Calculated properties

With r2SCAN+rVV10, we obtain for one CO2 molecule in a-SiO2 (normal density, bond-switching model) (remark: not checked against measurements; the glass is a bond-switching model) an E(host + gas) − E(host) − E(free gas) at the most stable site (median of 5 cells) of -0.49 eV and a median solution energy over 5 cells with zero-point correction (most favourable site in each, relative to the free gas, negative if bound) of -0.48 eV.